Computed values

formula; symmetry; case; theory; remark; result
trigonal scandium iridium antimonide (Sc6IrSb2); P31m, No. 157; neutral Sb on the Sc site (Sb_Sc) (11-fold site), 27-atom supercell, referenced to the pure elements; rMS-RPBEl; doubtful: it includes the strain energy of another functional's geometry; E_form 0.73 eV
monoclinic hafnium zirconium molybdenum oxide (HfZrMo4O16); Pm, No. 6; -; SevenNet-0+D3(BJ) (machine-learned potential); -; "polycrystalline transverse sound velocity 2.374 km s⁻¹; θD^el 299.7 K"
double perovskite La2CoMnO6; P21/c, No. 14; (010) surface plane, film thickness 8.1 Å; DFT-PBEsol; -; E_vac − EF 4.59 eV
orthorhombic intermetallic Ba5Pd2Sn; Fmmm, No. 69; In on the Pd site (In_Pd), substitution level 1/8; AM05; -; calculated ε(lowest unoccupied) − ε(highest occupied) 0.000 eV
orthorhombic niobium boride (Nb3B4); Immm, No. 71; (100) surface plane, film thickness 7.8 Å; MS0; -; density of electronic states g(E) within roughly 0.2 eV on either side of the Fermi level 0.273 states/eV per atom
ordered Hf0.6Zr0.4Se2; -; Sn on the Zr site (Sn_Zr) in a sheet, substitution level 1/4; DFT-PBEsol; -; E_vac − E_VBM 5.58 eV
Cu6InSi; Pmm2; neutral Cu-on-Si antisite, 32-atom cell; DFT-HSE06; -; density of electronic states g(E) within roughly 0.4 eV on either side of the Fermi level 0.231 states/eV per atom
LaY4Bi4Sb; Immm; -; DFT-r2SCAN; -; V/N 32.3 A^3/atom
tetragonal intermetallic SrRhGa; P4/nmm, No. 129; (100) surface plane, film thickness 13.1 Å; r²SCAN+SOC; doubtful; density of electronic states g(E) within roughly 0.2 eV on either side of the Fermi level 0.553 states/eV per atom
CaPd2Sb; Pnma; Sr substituting for Ca, 1 in 8; r²SCAN+SOC; -; density of electronic states g(E) within roughly 0.4 eV on either side of the Fermi level 0.303 states/eV per atom
monoclinic magnesium mercury selenide (Mg2HgSe3); Cc, No. 9; -; DFT-HSE06; -; calculated Eg 2.15 eV
MoNiAu2; P4mm; neutral Ni-on-Au antisite (next to 8 Au and 4 Ni), 32-atom cell, from the pure elements; DFT-r2SCAN; -; E_form 0.33 eV